r2SCAN+rVV10 predicts that the nonpolar orthorhombic Pbcn polymorph of Hf0.5Zr0.5O2 at an Sc cation fraction of 6.25% and a compensating O-vacancy site fraction of 1.56% (no applied stress, one SQS realization with cell contents Hf15Zr15Sc2O63) (remark: not checked against measurements) has an energy relative to the polar o-phase (Pca2_1) of 105.1 meV per formula unit.

r2SCAN+rVV10 predicts that Mg:Hf0.5Zr0.5O2 in the antipolar Pbca phase, 3.12 cation% Mg, with compensating V_O on 1.56% of O sites (film constrained in plane to the (001) net of the polar phase, biaxially strained by -3%, own lowest-energy orientation, alloy modeled by one Zr16Hf15MgO63 SQS) has a CN_eff(O) of 3.4 and an average first-shell bond length of O of 2.128 Å.

r2SCAN gives Al on Ta's site in a stack of monoclinic HfO2(001) between TaC(001) electrodes (in the electrode's outer plane at interface 1, at a site bonded to 5 C + 1 O, 7.5×10¹³ per cm²) (remark: one site in one model; includes another atom's leaving its site) a nearest-neighbour distance of the Al atom (Al–C) of 2.02 Å and a Q_Bader(Al) of 2.37 e.

transition-state theory on ωB97M-V//r2SCAN+rVV10 with a CCSD(T) cluster correction predicts that the reaction SiH2CH3* + H* → SiH2* + CH4(g) (elimination from an adsorbed fragment; the group's CH3 leaves with the other site's H) at the two atoms of one dimer (Si-SiH2CH3 and Si-H) on otherwise hydrogen-terminated Si(001) 2x1 surface (2.36 nm² surface cell) (remark: not checked against measurements; may be too high, as the path was followed without spin) has a base-10 logarithm of the barrier-crossing rate constant in s⁻¹ at 400 °C of -10.1, a base-10 logarithm of the barrier-crossing rate constant in s⁻¹ at 600 °C of -4.8, a base-10 logarithm of the barrier-crossing rate constant in s⁻¹ at 800 °C of -1.5 and a base-10 logarithm of the barrier-crossing rate constant in s⁻¹ at 1000 °C of 0.7.

transition-state theory on optB88-vdW//r2SCAN+rVV10 predicts that the reaction Ru(tmm)(CO)3 → C7H5O3Ru* + H* (by C-H scission; Ru(tmm)(CO)3 = tricarbonyl(trimethylenemethane)ruthenium) at a full inhibitor layer of methanesulfonic acid (bound by MeSO3H → CH3SO3* + ½ H2; 5.7 per nm²) on clean Ru(0001) (at a gas pressure of 10 Pa, in a 1.57 nm² simulation cell) (remark: not checked against measurements; a higher saddle may lie on the way; an inhibitor lifts off the surface, over an unknown barrier; includes a rearrangement of the surface; the inhibitors move aside, over an unknown barrier; with estimated vibrations) has a log10 of the rate constant from the adsorbed state in s⁻¹ at 250 °C of -12.0.

HSE06 on r2SCAN geometries gives a Zn atom (bonded to 4 O; 2.79 Å from the defect) at interstitial H (charge -1; as H on metal; nearest metals Zn at 1.6 Å, Zn at 1.9 Å, Zn at 2.6 Å, Zn at 2.8 Å and Zn at 2.9 Å) in amorphous In-Ga-Zn oxide (In:Ga:Zn = 1:1:4) (remark: such values missed their lab check; a learned potential made the glass; usually not the lowest form at this charge; includes a lasting rearrangement of the glass; the sign means little, as η is near 1) a ⁶⁷Zn quadrupolar coupling constant C_Q of -14.3 MHz.

r2SCAN-D4//ωB97X-D3(BJ) predicts that the gas-phase dissociative ionization e⁻ + Al(tBu)3 → Al(tBu)2⁺ + tBu + 2 e⁻ (remark: not checked against measurements) has a minimum energy thermochemically required for the reaction at 0 K of 8.38 eV.

r2SCAN predicts that an O atom (bonded to 2 Ga and 1 Zn; 2.49 Å from the defect) at an O vacancy holding two H (charge 0; as two H on metals; the missing O was bonded to 3 Ga; nearest metals Ga at 1.9 Å, Ga at 2.0 Å, Ga at 2.4 Å, Ga at 3.3 Å and Ga at 3.4 Å) in amorphous Ga-Zn-O with Ga:Zn = 2:1 (remark: not checked against measurements; a learned potential made the glass; with the core hole its sign may differ) has an initial-state O 1s binding energy relative to the average for oxygen in the defect-free film of 0.15 eV and an initial-state O 1s core-level binding energy shift relative to the same atom in the defect-free structure of -0.05 eV.

r2SCAN+rVV10 predicts that initially clean Ir(111) after adsorption of 5.2 H atoms per nm² (0.76 nm² surface cell) has a number of broken back bonds per cell of 0.0.

r2SCAN on HSE06 geometries predicts that O on As's site in zinc-blende GaAs [F-43m] (charge 0, spin 1/2, about C3v symmetry, nucleus: Ga with 4 As at 2.45 to 2.46 Å, 4.05 Å from the atom with the most spin, mean of 3 alike) (remark: this charge is never the stable one; the isotropic part lacks core polarization; in a test radical the isotropic part was over 25% off the all-electron value) has a ⁶⁹Ga isotropic hyperfine coupling of 125 MHz and an anisotropic part (A∥ − a_iso)/2 of the ⁶⁹Ga hyperfine interaction of 5.99 MHz.

CCSD(T)//ωB97X-D3(BJ) gives the gas-phase dissociative ionization e⁻ + Y(OH)3 → Y(OH)2 + OH⁺ + 2 e⁻ (remark: not checked against measurements) a minimum energy thermochemically required for the reaction at 0 K of 18.27 eV.

r2SCAN-D4//ωB97X-D3(BJ) gives the gas-phase ion-pair formation e⁻ + Si2H5Cl → SiH2Cl⁻ + SiH3⁺ + e⁻ (parent molecule: chlorodisilane) (remark: not checked against measurements) a minimum energy thermochemically required for the reaction at 0 K of 9.65 eV.

PBE0-D3(BJ)//ωB97X-D3(BJ) predicts that the gas-phase dissociation ZnH(NMe2) → Zn(NMe2) + H (remark: not checked against measurements) has a bond dissociation energy (BDE) at 0 K of 3.34 eV.

transition-state theory with Eckart tunneling on ωB97M-V//ωB97X-D3(BJ) gives the gas-phase ligand exchange Ru(C2H5)Cp(CO)2 + AlCl3 → RuCpCl(CO)2 + Al(C2H5)Cl2 (remark: not checked against measurements) a log10 rate constant (cm3 molecule-1 s-1, 100 °C, high-P limit) of -19.3, a log10 rate constant (cm3 molecule-1 s-1, 200 °C, high-P limit) of -18.5, a log10 rate constant (cm3 molecule-1 s-1, 300 °C, high-P limit) of -18.0 and a log10 rate constant (cm3 molecule-1 s-1, 400 °C, high-P limit) of -17.6.

CCSD(T)//ωB97X-D3(BJ) gives the reaction CoHF2(g) → CoHF(g) + F(g) (remark: not checked against measurements; spin-contaminated) a bond dissociation energy (BDE) at 0 K of 3.78 eV.

HSE06 on r2SCAN geometries gives an O atom (bonded to 4 In; 3.98 Å from the defect) at interstitial H (charge -1; as H on metal; nearest metals In at 1.9 Å, In at 2.2 Å, In at 2.5 Å, In at 3.4 Å and In at 3.6 Å) in amorphous In-Ga-Zn oxide (In:Ga:Zn = 10:1:1) (remark: such values missed their lab check; a learned potential made the glass; usually not the lowest form at this charge; includes a lasting rearrangement of the glass) an electric quadrupole coupling constant C_Q of the O-17 nucleus of -3.17 MHz.

r2SCAN on HSE06 geometries predicts that a germanium-on-silicon substitution next to an oxygen interstitial in low quartz (SiO2) (charge -1, spin 1/2, about C1 symmetry, nucleus: Si with 4 O at 1.60 to 1.62 Å, 4.25 Å from the atom with the most spin) (remark: the isotropic part lacks core polarization) has a Si-29 contact hyperfine constant of 2.00 MHz and an anisotropic ²⁹Si hyperfine constant b (A∥ = a + 2b) of -0.08 MHz.

rev-vdW-DF2//r2SCAN+rVV10 gives the reaction AcOH → OAc* + H* (by O-H scission; AcOH = acetic acid) on clean W(110) (1.13 nm² supercell) (remark: r2SCAN+rVV10 missed its lab check on barriers) an apparent barrier (transition state vs. separated reactants) of -0.96 eV.

HISS gives V_O + H near the Si4O5N2/Si(001) interface (a-Si4O5N2 side of interface 1, d = 0.3 Å) (remark: one site in one model; its depth differs with its charge; not checked against measurements) an energy gained on binding a free hydrogen atom when the Fermi level lies at the conduction band minimum of silicon of 2.07 eV.

r2SCAN+rVV10 predicts that polar orthorhombic Hf0.5Zr0.5O2 doped with 3.12% Ca (cation-site basis) with both compensating (1.56%) and uncompensated (1.56%) vacancies on the O sites (zero stress, single Zr16Hf15CaO62 SQS, homogeneous polarization switching via the tetragonal phase) has a cell volume per cation at the saddle point of 33.68 Å3 and a calculated energy gap (at the transition state) of 1.63 eV.

B2GP-PLYP-D3(BJ)//ωB97X-D3(BJ) predicts that the gas-phase dissociative electron attachment e⁻ + SeCl(NHMe) → SeCl + NHMe⁻ (remark: not checked against measurements) has a minimum energy thermochemically required for the reaction at 0 K of 2.12 eV.

PBE0-D3(BJ)//ωB97X-D3(BJ) gives the gas-phase dissociative ionization e⁻ + SnEtCl2 → SnCl2 + C2H5⁺ + 2 e⁻ (remark: not checked against measurements) a minimum energy thermochemically required for the reaction at 0 K of 9.05 eV.

B3LYP-D4/C-PCM with no outer waters gives aqueous [Fe(C2H6O2)(H2O)4]³⁺ (octahedral, sextet, ligand bound by 2 alcohol OH, protonated at coordinated alcohol O ×2; ligand, in any protonation state: ethylene glycol) a d(O–H) of the most positively charged hydrogen of 0.975 Å, a zero-point energy correction of 490.6 kJ/mol and a number of atoms directly bonded to the iron atom of 6.

PBEsol ΔSCF on r2SCAN+rVV10 geometries predicts that a Si atom (bonded to 3 O and C, and to O of the surface) of intact adsorbed Si(nPr)(OMe)3 on (-111)-oriented monoclinic HfO2 after surface hydroxylation (2.3 × 10¹⁴ terminal and 2.3 × 10¹⁴ bridging OH groups/cm²) (adsorbate coverage of 0.76 per nm²) (remark: not checked against measurements) has a core-level Si 2p3/2 binding-energy shift (relative to Si bonded to 3 O and C in gaseous Si(nPr)(OMe)3) of -0.12 eV.

B3LYP-D4/C-PCM predicts that the fourth transition state in the aqueous cleavage of the Hf-O bond of Hf(OH)3-OTi(OH)3 (a cluster model of doped or mixed HfO2) by HF2⁻ (3 further explicit waters, etchant at 1 mol/L, a path on which the metal first binds the new group; at this point: Hf-O breaks) has a distance between the central Hf and the leaving O of 3.316 Å and an absolute value of the imaginary frequency of 42 cm⁻¹.

HSE06 gives an iron-on-carbon substitution in 3C-SiC [No. 216] a r_min(Fe–C), charge state q = +3 of 2.04 Å, an off-center displacement of Fe (charge state +3) of 1.49 Å, a r_min(Fe–Si), charge state q = +2 of 2.16 Å, an off-center displacement of Fe (charge state +2) of 1.04 Å, a r_min(Fe–Si), charge state q = +1 of 2.10 Å and an off-center displacement of Fe (charge state +1) of 1.15 Å.

r2SCAN on r2SCAN+rVV10 geometries gives an O atom (in O4Ru; bonded to Ru) of reacted RuO4 (split into O3Ru (on Mo) and O (on Mo)) on Mo(110)-(2×1)-O (θ = 1/2, 3-fold hollow sites) (adsorbate coverage of 0.89 per nm²) (remark: other products may be lower) a ground-state q_Bader(O) of -0.57 e, a final-state Bader charge of O, including the core-hole charge of -0.48 e and a Bader electron gain ΔN of the adsorbate in response to core ionization (overestimates the transferred charge) of 0.97.

r2SCAN-D4//ωB97X-D3(BJ) predicts that the gas-phase dissociative electron attachment e⁻ + SnMe2(NH2) → SnMe2⁻ + NH2 (remark: not checked against measurements) has a minimum energy thermochemically required for the reaction at 0 K of 1.26 eV.

LDA on r2SCAN+rVV10 geometries gives the 180° DW on (10-10) in wurtzite-type Al0.667Yb0.333N (zigzag inversion domain wall IDB*, one random distribution of the alloying elements, 216 sites in the model) (remark: not checked against measurements) an EDW of 154 mJ/m² and a mean domain-wall motion barrier (rigid planar wall, one step) of 350 mJ/m².

PW6B95-D3(BJ)//ωB97X-D3(BJ) gives the gas-phase silylation reaction SiCl4 + SiHCl3 → Si2Cl6 + HCl (remark: not checked against measurements) a ΔH‡(298 K) relative to separated reactants on the singlet surface of 279.5 kJ/mol.

HSE06 gives oxygen vacancy in amorphous In–Ga–Zn–O (In:Ga:Zn = 2:1:1) (171-atom supercell, sample 3, EF at the CBM, referenced to ½O2) (remark: a learned potential made the glass; not checked against measurements) a formation energy of the most stable site plus percolation barrier for migration, charge +2 of 3.05 eV.

HSE06+D3(BJ) predicts that a Se vacancy with added F near the interface of amorphous HfO2 on monolayer WSe2 (defect depth 1.6 Å from interface 1, host monolayer WSe2) (remark: one site in one model; includes a wider rearrangement of the stack; its depth differs with its charge; not checked against measurements) has a binding energy (positive if bound) relative to interstitial F 1.8 Å into the amorphous HfO2 (Fermi level at mid-gap of monolayer WSe2) of 0.82 eV and a binding energy (positive if bound) relative to interstitial F 1.8 Å into the amorphous HfO2 (Fermi level at the CBM of monolayer WSe2) of 0.62 eV.